First-principles data

Ni3Sn2Sb2 [Cm] by PET-OMat-S (machine-learned potential) (remark: without LO-TO splitting) -> highest zone-center phonon frequency 237 cm⁻¹